compound; case; theory; remark; result
HfO2 (hafnia); Hf recoil, P2₁/c baddeleyite, a < b < c, β = 99°, CN = 7 (O), 192-atom box at 0 K, primary knock-on aimed ~3° off [010], 38° from any bond direction, straight-line track 1.3 Å from the O atom lying 1.6 Å ahead, E_PKA = 42.8 eV, single trajectory; r2SCAN molecular dynamics; -; "PE at 9.58 fs, referenced to the perfect lattice 4.84 eV; PE at 12.96 fs, referenced to the perfect lattice 6.93 eV; PE at 18.29 fs, referenced to the perfect lattice 10.35 eV; PE at 28.03 fs, referenced to the perfect lattice 12.21 eV; PE at 40.68 fs, referenced to the perfect lattice 13.01 eV; PE at 62.06 fs, referenced to the perfect lattice 24.14 eV"
initially bare W(110), then modified (added H: 10.6 per nm²); recoil ejection of W from the surface, kick along the outward normal to the W atom, which has 10 W-W and 3 W-H bonds to the surface and lies 1.06 Å below the highest atom, 0.85 nm² cell at 0 K, one trajectory after a recoil of 11.64 eV; r2SCAN molecular dynamics; -; "maximum restoring force on the W atom 3.99 eV/Å; tungsten height increase Δh at peak force 1.84 Å; emission angle with respect to the normal at the moment the tungsten escapes the surface 30 deg; in-plane Ek of the W recoil as it escapes the surface 0.24 eV; slab KE as W clears the surface 0.68 eV; Δr_max of the slab atoms as the ejected W comes clear 0.36 Å"
diamond (carbon); Mg–H defect pair (Mg(C)–H(i)), Cs-symmetric defect, net charge 0; RPBE at r2SCAN's lattice; may depend on the cell's size and k-points; "H–C bond length at the defect 1.067 Å; Mg–H bond length at the defect 1.543 Å"
Q³ α-cristobalite SiO2(101) surface (4.9 SiOH nm⁻²); "band of the bend of OH bonded to Si (mixed with the Si-O stretch of OH bonded to Si; motion of the slab's own bonds; 3 modes per cell) at the reacting site before the step O-H* + Hf(OiPr)4 → O-Hf(OiPr)3* + iPrOH, 1.6 nm² supercell"; r2SCAN+rVV10; not checked against measurements; IR intensity per cell from the dynamic dipole normal to the surface 6.5 km/mol
α-aluminum oxide; Zn–vacancy defect pair (Zn(Al)–V(Al)), charge -2, spin 1, about C1 symmetry, nucleus: O with 4 Al at 1.85 to 2.08 Å, 2.29 Å from the atom with the most spin; HSE06; -; "¹⁷O isotropic hyperfine coupling constant -16.9 MHz; ¹⁷O anisotropic hfi parameter (A∥ − a)/2 -11.5 MHz; ¹⁷O nuclear quadrupole coupling e²Qq/h 3.37 MHz; asymmetry parameter η 0.65; spin density integrated over the atom's Voronoi cell 0.131 electrons; site-projected net spin of s character (PAW sphere) 0.005 electrons"
amorphous In-Ga-Zn-O (In:Ga:Zn = 3:1:1); O atom (bonded to 2 In and 2 Ga at 1.85 to 2.33 Å), non-defective cell, melt-quench realization 8; LAK on r2SCAN geometries; "such values missed their lab check; a learned potential made the glass"; nuclear quadrupole coupling constant C_Q of ¹⁷O 1.92 MHz
Ga-terminated GaSb(001)/Al2O3 heterostructure; mean line of the regular O atoms inside the amorphous Al2O3 in a stack; r2SCAN ΔSCF on HSE06 geometries; one small model of the interface; O 1s core-level energy below the GaSb valence band maximum, with one-point calibration to experiment 532.11 eV
fluorinated (-111) facet of m-HfO2 carrying 18.3 F per square nanometre; "reaction Hf* + 4 F* + 3 C2H6(g) → Hf vacancy + HfF(C2H5)3(g) + 3 HF(g) at a top Hf atom (originally bonded to 6 F; already out on the surface, 6.3 Å from its lattice site), surface: rebuilt, cell area: 1.31 nm²"; r2SCAN+rVV10; "this method missed its lab check on which materials etch; the surface has many rebuilt forms, and lower ones may exist; the surface is metastable, as it has a lower form"; overall ΔE per removed atom 10.06 eV